First-principles data

| Crystal | Case | Theory | Remark | Initial-state O 1s binding energy relative to the average for oxygen in the defect-free film [eV] | Initial-state oxygen 1s core-electron binding energy minus that of the same atom without the defect [eV] |
|---|---|---|---|---|---|
| amorphous In-Ga-Zn-O (In:Ga:Zn = 2:3:1) | O atom (bonded to 2 In and 1 Ga; 3.29 Å from the defect) at interstitial H (charge -1; as H on metal; nearest metals In at 1.8 Å, In at 2.1 Å, Ga at 2.9 Å, In at 3.0 Å and Ga at 3.4 Å) | r²SCAN | not checked against measurements; a learned potential made the glass; usually not the lowest form at this charge; without the cell's charged background, about 0.2 eV higher per unit of positive charge; with the core hole its sign may differ | -0.53 | -0.04 |
| non-crystalline In-Ga oxide of metal composition In:Ga = 1:1 | O atom (bonded to 1 In and 2 Ga; 3.76 Å from the defect) at an O vacancy holding one H (charge +1; as H on metal; the missing O was bonded to 1 In and 3 Ga; nearest metals Ga at 1.8 Å, In at 2.0 Å, Ga at 2.5 Å, Ga at 2.7 Å and Ga at 3.0 Å) | r²SCAN | not checked against measurements; a learned potential made the glass; without the cell's charged background, about 0.2 eV higher per unit of positive charge; with the core hole its sign may differ | -0.07 | 0.01 |
| amorphous In-Ga-Zn-O (In:Ga:Zn = 2:1:1) | O atom (bonded to 1 In, 1 Ga and 1 Zn; 3.24 Å from the defect) at interstitial H (charge +1; as a hydroxyl; nearest metals In at 2.4 Å, In at 2.5 Å, Ga at 2.6 Å, In at 2.8 Å and In at 3.0 Å) | r²SCAN | not checked against measurements; a learned potential made the glass; without the cell's charged background, about 0.2 eV higher per unit of positive charge; with the core hole its sign may differ | -0.19 | 0.08 |
| amorphous In-Ga-Zn oxide (In:Ga:Zn = 3:1:2) | O atom (bonded to 1 In, 1 Ga and 2 Zn; 2.99 Å from the defect) at an O vacancy (charge 0; the missing O was bonded to 2 In and 2 Zn; nearest metals Zn at 1.7 Å, In at 2.0 Å, Zn at 2.3 Å, In at 2.5 Å and In at 3.2 Å) | r²SCAN | not checked against measurements; a learned potential made the glass; it may ionize in a larger cell; with the core hole its sign may differ | 0.49 | 0.17 |
| amorphous In-Ga-Zn-O (In:Ga:Zn = 1:3:2) | O atom (bonded to 1 In, 1 Ga and 1 Zn; 2.56 Å from the defect) at an O vacancy holding two H (charge 0; as two H on metals; the missing O was bonded to 1 In, 1 Ga and 2 Zn; nearest metals Zn at 1.7 Å, Ga at 1.9 Å, Zn at 2.3 Å, In at 2.4 Å and Zn at 3.5 Å) | r²SCAN | not checked against measurements; a learned potential made the glass; with the core hole its sign may differ | -0.26 | -0.27 |
| InGaZnO4 with an amorphous structure | O atom (bonded to 2 In, 1 Ga and 1 Zn; 3.57 Å from the defect) at an O vacancy (charge 0; the missing O was bonded to 3 In and 1 Ga; nearest metals In at 1.8 Å, In at 2.0 Å, In at 2.2 Å, Ga at 2.4 Å and Ga at 3.3 Å) | r²SCAN | not checked against measurements; a learned potential made the glass; with the core hole its sign may differ | -0.02 | -0.09 |
| amorphous In-Ga-Zn-O (In:Ga:Zn = 5:1:6) | O atom (bonded to 2 In and 1 Zn; 3.88 Å from the defect) at interstitial H (charge -1; as a hydroxyl; nearest metals Zn at 2.3 Å, Zn at 2.3 Å, Zn at 2.5 Å, In at 2.6 Å and Ga at 2.7 Å) | r²SCAN | not checked against measurements; a learned potential made the glass; it may ionize in a larger cell; metals trap two of the electrons, and in HSE06 such forms are almost never as stable as charge +1; includes a lasting rearrangement of the glass; without the cell's charged background, about 0.2 eV higher per unit of positive charge; with the core hole its sign may differ | -0.48 | -0.35 |
| amorphous In-Ga-Zn-O (In:Ga:Zn = 4:2:3) | O atom (bonded to 3 In; 3.04 Å from the defect) at interstitial H (charge -1; as a hydroxyl; nearest metals In at 2.6 Å, In at 2.7 Å, In at 3.0 Å, Zn at 3.0 Å and In at 3.2 Å) | r²SCAN | not checked against measurements; a learned potential made the glass; metals trap two of the electrons, and in HSE06 such forms are almost never as stable as charge +1; without the cell's charged background, about 0.2 eV higher per unit of positive charge; with the core hole its sign may differ | -0.26 | 0.08 |
| Ga2O3 with an amorphous structure | O atom (bonded to 3 Ga; 2.89 Å from the defect) at an O vacancy (charge +2; the missing O was bonded to 3 Ga; nearest metals Ga at 2.0 Å, Ga at 2.1 Å, Ga at 2.7 Å, Ga at 3.0 Å and Ga at 3.0 Å) | r²SCAN | not checked against measurements; a learned potential made the glass; without the cell's charged background, about 0.2 eV higher per unit of positive charge; with the core hole its sign may differ | 0.09 | 0.41 |
| non-crystalline In-Zn oxide of metal composition In:Zn = 1:1 | O atom (bonded to 1 In and 3 Zn; 2.95 Å from the defect) at an O vacancy holding one H (charge +1; as H on metal; the missing O was bonded to 3 In and 1 Zn; nearest metals Zn at 2.0 Å, In at 2.2 Å, In at 2.2 Å, In at 2.7 Å and Zn at 3.3 Å) | r²SCAN | not checked against measurements; a learned potential made the glass; without the cell's charged background, about 0.2 eV higher per unit of positive charge; with the core hole its sign may differ | -0.13 | 0.08 |
| amorphous In-Ga-Zn-O (In:Ga:Zn = 1:2:1) | O atom (neighbours Ga at 1.85 Å (which has 4 O), Ga at 1.87 Å (4 O), Zn at 1.99 Å (3 O); 2.55 Å from the defect) at an O vacancy (charge 0; the missing O was bonded to 1 In, 2 Ga and 1 Zn; nearest metals In at 1.4 Å, Ga at 1.8 Å, Zn at 2.5 Å, Ga at 2.5 Å and Ga at 3.5 Å) | r²SCAN | not checked against measurements; a learned potential made the glass; with the core hole its sign may differ | 0.39 | 0.53 |
| non-crystalline In-Ga oxide of metal composition In:Ga = 1:5 | O atom (bonded to 3 Ga; 3.44 Å from the defect) at interstitial H (charge -1; as a hydroxyl; nearest metals Ga at 2.6 Å, Ga at 2.6 Å, Ga at 2.7 Å, Ga at 2.8 Å and Ga at 2.8 Å) | r²SCAN | not checked against measurements; a learned potential made the glass; metals trap two of the electrons, and in HSE06 such forms are almost never as stable as charge +1; includes a lasting rearrangement of the glass; without the cell's charged background, about 0.2 eV higher per unit of positive charge; with the core hole its sign may differ | 0.29 | -0.36 |
| amorphous Ga-Zn oxide (Ga:Zn = 5:1) | O atom (bonded to 2 Ga and 1 Zn; 2.78 Å from the defect) at interstitial H (charge -1; as H on metal; nearest metals Ga at 1.6 Å, Ga at 2.1 Å, Ga at 3.0 Å, Ga at 3.1 Å and Zn at 3.3 Å) | r²SCAN | not checked against measurements; a learned potential made the glass; usually not the lowest form at this charge; includes a lasting rearrangement of the glass; without the cell's charged background, about 0.2 eV higher per unit of positive charge; with the core hole its sign may differ | 0.21 | 0.25 |
| amorphous In-Ga-Zn oxide (In:Ga:Zn = 3:1:1) | O atom (bonded to 3 In and 1 Ga; 2.88 Å from the defect) at interstitial H (charge +1; as a hydroxyl; nearest metals In at 2.4 Å, In at 2.8 Å, Zn at 2.8 Å, In at 2.8 Å and In at 2.9 Å) | r²SCAN | not checked against measurements; a learned potential made the glass; without the cell's charged background, about 0.2 eV higher per unit of positive charge; with the core hole its sign may differ | 0.78 | 0.22 |
| amorphous In-Ga-Zn-O (In:Ga:Zn = 1:1:2) | O atom (bonded to 2 In and 1 Ga; 3.43 Å from the defect) at an O vacancy holding one H (charge -1; as H on metal; the missing O was bonded to 1 In and 2 Zn; nearest metals Zn at 1.6 Å, Zn at 1.9 Å, In at 2.0 Å, Zn at 3.0 Å and Zn at 3.1 Å) | r²SCAN | not checked against measurements; a learned potential made the glass; it may ionize in a larger cell; metals trap two of the electrons, and in HSE06 such forms are almost never as stable as charge +1; without the cell's charged background, about 0.2 eV higher per unit of positive charge; with the core hole its sign may differ | -0.37 | -0.11 |
| amorphous In-Ga-Zn-O (In:Ga:Zn = 2:1:2) | O atom (neighbours Zn at 2.01 Å (which has 4 O), Zn at 2.03 Å (4 O), In at 2.14 Å (5 O), In at 2.31 Å (4 O); 2.43 Å from the defect) at an O vacancy (charge 0; the missing O was bonded to 3 In and 1 Ga; nearest metals Ga at 1.6 Å, In at 1.9 Å, In at 2.4 Å, In at 2.4 Å and Ga at 3.5 Å) | r²SCAN | not checked against measurements; a learned potential made the glass; with the core hole its sign may differ | 0.38 | 0.58 |
| non-crystalline In-Ga oxide of metal composition In:Ga = 2:1 | O atom (bonded to 2 In and 1 Ga; 2.06 Å from the defect) at an O vacancy holding two H (charge +2; as one H on metal and a hydroxyl; the missing O was bonded to 3 In and 1 Ga; nearest metals In at 2.1 Å, Ga at 2.1 Å, In at 2.4 Å, In at 2.6 Å and In at 3.3 Å) | r²SCAN | not checked against measurements; a learned potential made the glass; without the cell's charged background, about 0.2 eV higher per unit of positive charge; with the core hole its sign may differ | 0.44 | 0.69 |
| non-crystalline In-Zn oxide of metal composition In:Zn = 1:3 | O atom (bonded to 4 Zn; 3.75 Å from the defect) at an O vacancy holding two H (charge +2; as one H on metal and a hydroxyl; the missing O was bonded to 1 In and 3 Zn; nearest metals Zn at 1.9 Å, Zn at 1.9 Å, In at 2.4 Å, Zn at 2.5 Å and Zn at 3.0 Å) | r²SCAN | not checked against measurements; a learned potential made the glass; without the cell's charged background, about 0.2 eV higher per unit of positive charge; with the core hole its sign may differ | 0.09 | -0.01 |
| In2O3 with an amorphous structure | O atom (bonded to 3 In; 3.09 Å from the defect) at interstitial H (charge +1; as a hydroxyl; nearest metals In at 2.6 Å, In at 2.6 Å, In at 2.9 Å, In at 3.0 Å and In at 3.2 Å) | r²SCAN | not checked against measurements; a learned potential made the glass; without the cell's charged background, about 0.2 eV higher per unit of positive charge; with the core hole its sign may differ | -0.36 | -0.03 |
| amorphous In-Ga-Zn-O (In:Ga:Zn = 1:4:1) | O atom (bonded to 1 In and 3 Ga; 3.99 Å from the defect) at an O vacancy holding one H (charge +1; as H on metal; the missing O was bonded to 3 Ga; nearest metals Ga at 1.8 Å, Ga at 2.0 Å, Ga at 2.1 Å, Ga at 2.8 Å and Ga at 3.4 Å) | r²SCAN | not checked against measurements; a learned potential made the glass; without the cell's charged background, about 0.2 eV higher per unit of positive charge; with the core hole its sign may differ | 0.33 | 0.22 |
| amorphous In-Ga oxide (In:Ga = 3:1) | O atom (bonded to 3 In; 2.72 Å from the defect) at an O vacancy holding one H (charge -1; as H on metal; the missing O was bonded to 3 In and 1 Ga; nearest metals In at 2.1 Å, Ga at 2.2 Å, In at 2.5 Å, In at 2.7 Å and In at 3.7 Å) | r²SCAN | not checked against measurements; a learned potential made the glass; it may ionize in a larger cell; metals trap two of the electrons, and in HSE06 such forms are almost never as stable as charge +1; without the cell's charged background, about 0.2 eV higher per unit of positive charge; with the core hole its sign may differ | 0.23 | -0.08 |
| non-crystalline Ga-Zn oxide of metal composition Ga:Zn = 2:1 | O atom (bonded to 2 Ga and 1 Zn; 3.10 Å from the defect) at an O vacancy holding two H (charge +2; as one H on metal and a hydroxyl; the missing O was bonded to 3 Ga; nearest metals Ga at 1.6 Å, Ga at 2.0 Å, Ga at 2.7 Å, Ga at 3.4 Å and Ga at 3.4 Å) | r²SCAN | not checked against measurements; a learned potential made the glass; includes a lasting rearrangement of the glass; without the cell's charged background, about 0.2 eV higher per unit of positive charge; with the core hole its sign may differ | 0.24 | -0.12 |
| non-crystalline In-Zn oxide of metal composition In:Zn = 1:5 | O atom (bonded to 4 Zn; 3.07 Å from the defect) at an O vacancy holding two H (charge 0; as two H on metals; the missing O was bonded to 1 In and 3 Zn; nearest metals Zn at 2.0 Å, Zn at 2.1 Å, In at 2.4 Å, Zn at 2.6 Å and Zn at 2.6 Å) | r²SCAN | not checked against measurements; a learned potential made the glass; with the core hole its sign may differ | 0.01 | 0.00 |
| amorphous In-Ga-Zn-O (In:Ga:Zn = 1:1:4) | O atom (bonded to 1 Ga and 3 Zn; 2.92 Å from the defect) at an O vacancy holding one H (charge -1; as H on metal; the missing O was bonded to 1 Ga and 2 Zn; nearest metals Zn at 1.6 Å, Zn at 1.7 Å, Zn at 2.1 Å, Zn at 2.2 Å and Zn at 3.3 Å) | r²SCAN | not checked against measurements; a learned potential made the glass; it may ionize in a larger cell; metals trap two of the electrons, and in HSE06 such forms are almost never as stable as charge +1; includes a lasting rearrangement of the glass; without the cell's charged background, about 0.2 eV higher per unit of positive charge; with the core hole its sign may differ | 0.31 | 0.04 |